Compound & Space group & Case & Theory & Remark & Result \\
\hline
CdGa2SnO6 & C2/c & Bi substituting for Sn, 1 in 4 & PBEsol & - & substitution energy 2.4 eV \\
monoclinic ordered Ga0.5Al1.5NAs & Pm & - & LDA & - & density of states within about 0.4 eV of the Fermi level 0.055 states/eV per atom \\
rhombohedral CuRu3Ta2Ti2 & R3m & Pt substitutional on Cu, substituted fraction x = 1/4 & HSE06 & - & substitution energy -1.1 eV \\
cubic CoIrGe2 & Fm-3m & In substitutional on Ge, substituted fraction x = 1/16 & PBEsol & doubtful: the average over energy may be far from the value at the Fermi level itself, and can even change the other way & density of states within about 0.4 eV of the Fermi level 0.636 states/eV per atom; spin polarisation near the Fermi level -24.40 % \\